DFT results

DFT (r2SCAN) gives Sr3Pd3Si2 (Pnma, No. 62) a first-neighbor distance r(Pd–Si) of 2.45 Å and a first-neighbor distance r(Sr–Pd) of 2.91 Å. DFT (r2SCAN) gives Sc3Ru3BP2 (P-62m, No. 189) a first-neighbor distance r(Ru–B) of 2.31 Å, a first-neighbor distance r(Ru–P) of 2.56 Å and a first-neighbor distance r(Sc–B) of 2.58 Å. DFT (r2SCAN) predicts that HfRuGa (P-62m, No. 189) has a first-neighbor distance r(Ru–Ga) of 2.57 Å and a first-neighbor distance r(Hf–Ru) of 2.77 Å. DFT (r2SCAN) predicts that La3B4 (Immm, No. 71) has a shortest B–B distance of 1.64 Å and a first-neighbor distance r(La–B) of 2.77 Å. DFT (r2SCAN) gives Ba3Sn2Ge2 (Immm, No. 71) a shortest Ge–Ge distance of 2.56 Å, a first-neighbor distance r(Sn–Ge) of 2.76 Å and a first-neighbor distance r(Ba–Ge) of 3.51 Å. DFT (r2SCAN) gives Sc2Ni6B (Fm-3m) a first-neighbor distance r(Ni–B) of 1.96 Å and a first-neighbor distance r(Sc–Ni) of 2.66 Å. DFT (r2SCAN) gives CeNiPaS4 (P-1) a first-neighbor distance r(Ni–S) of 2.18 Å, a first-neighbor distance r(Pa–S) of 2.66 Å and a first-neighbor distance r(Ce–S) of 2.80 Å. r2SCAN+U gives NbVO4 (P2/c, No. 13) a first-neighbor distance r(Nb–O) of 1.89 Å and a first-neighbor distance r(V–O) of 1.98 Å. DFT (r2SCAN) predicts that Rb6ZnO4 (P63mc, No. 186) has a first-neighbor distance r(Zn–O) of 2.02 Å and a first-neighbor distance r(Rb–O) of 2.73 Å. DFT (r2SCAN) predicts that Rh2ZnGe (Fm-3m) has a first-neighbor distance r(Rh–Ge) of 2.60 Å and a first-neighbor distance r(Rh–Zn) of 2.60 Å. r2SCAN+rVV10 predicts that K2U2TiS6 (C2/m, No. 12) has a first-neighbor distance r(Ti–S) of 2.54 Å, a first-neighbor distance r(U–S) of 2.72 Å and a first-neighbor distance r(K–S) of 3.15 Å. DFT (r2SCAN) predicts that Ca5Zn2N (Pnma, No. 62) has a first-neighbor distance r(Ca–N) of 2.36 Å and a first-neighbor distance r(Ca–Zn) of 2.97 Å.